First-principles data

PET-MAD-S 1.6 (machine-learned potential) run on ordered Ba2AgAs0.5P0.5 (space group #10) (remark: without LO-TO splitting) finished: maximum zone-center phonon frequency (no LO-TO splitting) = 200 cm⁻¹
CHGNet 0.3.0 (machine-learned potential) run on LiGaSeS (space group #24), +1.5% (001) biaxial strain finished: atomic volume = 22.5 Å3/atom
PBEsol+DMFT run on Ni4AlGe3 (space group #229) finished: maximum PM-phase persistent d-shell moment = 0.029 μ_B, largest unscreened (instantaneous) d-shell local moment = 0.945 μ_B, quasiparticle mass enhancement 1/Z = 1.146
r2SCAN+D3(BJ)-ATM run on Rb2CdCl2Br2 (space group #139) finished: wavenumber of the lowest-lying optical phonon at the Brillouin zone centre (negative if imaginary) = 44.75 cm⁻¹, average high-frequency dielectric constant = 2.860, direction-averaged n(0) = 1.691, refractive index difference ne − no = 0.011
DFT (LDA) run on ordered BaHf0.5Ti0.5RhSb2 (space group #21) finished: atomic volume = 25.0 Å3/atom
DFT-PBEsol run on ordered Li3Sb0.75As0.25 (space group #221) finished: atomic volume = 16.3 Å3/atom
DFT (r2SCAN) run on ScGaAu2O6 (space group #10) finished: atomic volume = 12.2 Å3/atom
HISS run on MnHgSeTe (space group Cm) finished: atomic volume = 30.4 Å3/atom